| Compound | Space group | Method | Result |
|---|---|---|---|
| La₈NP₃Te₄ | R3̄m | r²SCAN+rVV10 | shortest La–N distance 2.78 angstrom; shortest La–P distance 2.94 angstrom; shortest La–Te distance 3.23 angstrom |
| BaGaO₈P₂ | P3̄ | DFT-r2SCAN | shortest P–O distance 1.53 angstrom; shortest Ga–O distance 1.95 angstrom; shortest Ba–O distance 2.92 angstrom |
| AlCuSc₂ | Amm2 | DFT-r2SCAN | shortest Cu–Al distance 2.57 angstrom; shortest Sc–Cu distance 2.86 angstrom; shortest Sc–Al distance 2.88 angstrom |
| Cd₂IrK₂O₆ | C2/m | DFT-r2SCAN | shortest Ir–O distance 1.94 angstrom; shortest Cd–O distance 2.29 angstrom; shortest K–O distance 2.66 angstrom |
| C₂₀H₃₆I₂N₄NiO₂ | P1̄ | r²SCAN+rVV10 | shortest H–C distance 1.08 angstrom; shortest N–C distance 1.35 angstrom; shortest C–O distance 1.42 angstrom; shortest Ni–C distance 1.89 angstrom; shortest Ni–I distance 2.51 angstrom |
| C₃OSc₈Se₄ | R3̄m | DFT-r2SCAN | shortest Sc–C distance 2.33 angstrom; shortest Sc–O distance 2.39 angstrom; shortest Sc–Se distance 2.69 angstrom |
| weberite-type Ag2MgCrF7 | Imma | r²SCAN+U | shortest Cr–F distance 1.91 angstrom; shortest Mg–F distance 1.95 angstrom; shortest Ag–F distance 2.36 angstrom |
| PdSr₂ | C2/m | r²SCAN+rVV10 | smallest palladium–palladium separation d_min 2.85 angstrom; shortest Sr–Pd distance 3.09 angstrom |
| AsCl₆CuTl₂ | Fm3̄m | DFT-r2SCAN | shortest Cu–Cl distance 2.46 angstrom; shortest As–Cl distance 2.51 angstrom; shortest Tl–Cl distance 3.52 angstrom |
| CaRuZn₃ | Cmcm | DFT-r2SCAN | smallest zinc–zinc separation d_min 2.49 angstrom; smallest ruthenium–ruthenium separation d_min 2.55 angstrom; shortest Ca–Zn distance 3.04 angstrom |
| K2GeBr2Cl2 | I4/mmm | r²SCAN+rVV10 | shortest Ge–Cl distance 2.56 angstrom; shortest Ge–Br distance 2.78 angstrom; shortest K–Br distance 3.23 angstrom |
| BeRh₄Si₂ | P4/mmm | DFT-r2SCAN | shortest Rh–Be distance 2.44 angstrom; shortest Rh–Si distance 2.44 angstrom |
| MnNi₃ | C2/m | DFT-r2SCAN | smallest nickel–nickel separation d_min 2.42 angstrom; shortest Mn–Ni distance 2.51 angstrom |
| BaSr2Al | P4/mmm | DFT-r2SCAN | shortest Sr–Al distance 3.44 angstrom; smallest barium–barium separation d_min 4.04 angstrom |
| HgLiNaO₂ | P3m1 | DFT-r2SCAN | shortest Li–O distance 1.95 angstrom; shortest Hg–O distance 2.18 angstrom; shortest Na–O distance 2.32 angstrom |
| AlLaPdZn₂ | Imm2 | DFT-r2SCAN | shortest Pd–Al distance 2.51 angstrom; smallest zinc–zinc separation d_min 2.55 angstrom; shortest La–Zn distance 3.24 angstrom |